DFT results

an adlayer of CHC on Si-terminated Mo5Si3(110), 1.01 nm² cell by optB88-vdW//rev-vdW-DF2 (remark: not checked against measurements; the surface itself rearranges; lies above a mixture of thinner and denser layers in rev-vdW-DF2) -> ΔE_f per adsorbate at 6.0 nm^-2 vs. CH₄(g) and H₂(g), mean 3.31 eV
an adlayer of NH2 on Si/Ti-terminated C54-TiSi2(131) (axes a < b < c), 1.11 nm² cell by optB88-vdW//rev-vdW-DF2 (remark: not checked against measurements) -> ΔE_f per adsorbate at 0.9 nm^-2 vs. NH₃(g) and H₂(g), mean -1.15 eV, ΔE_f per adsorbate at 3.6 nm^-2 vs. NH₃(g) and H₂(g), mean -1.03 eV, ΔE_f per adsorbate at 5.4 nm^-2 vs. NH₃(g) and H₂(g), mean -0.96 eV, ΔE_f per adsorbate at 7.2 nm^-2 vs. NH₃(g) and H₂(g), mean -0.83 eV, ΔE_f per adsorbate at 9.0 nm^-2 vs. NH₃(g) and H₂(g), mean -0.76 eV, ΔE_f per adsorbate at 10.9 nm^-2 vs. NH₃(g) and H₂(g), mean -0.63 eV